Computed values

monoclinic Tl2NaKO2 (Cm)
functional: PBEsol
formation energy: -0.95 eV/atom

tetragonal Pd3RhCa2Ge4 (P-4m2)
functional: r2SCAN
formation energy: -0.73 eV/atom

orthorhombic ordered Cd0.75Hg0.25Se (Pmc21)
functional: r2SCAN
formation energy: -0.63 eV/atom

Sr2TaNbO7 (Amm2)
functional: r2SCAN
formation energy: -3.30 eV/atom

tetragonal SnBa4F10 (I4/m)
functional: SevenNet-l3i5 (machine-learned potential)
formation energy: -3.58 eV/atom

triclinic CuTa2O6 (copper(II) tantalate) (P-1)
functional: r2SCAN+rVV10
remark: not the ground state; doubtful: it includes the strain energy of another functional's geometry
formation energy: -2.54 eV/atom

tetragonal Au5Cu3Sc2Ca6 (I4mm)
functional: SevenNet-0 (machine-learned potential)
formation energy: -0.57 eV/atom

orthorhombic Cu3Hg3AgPt (Pmmm)
functional: PBEsol
formation energy: 0.07 eV/atom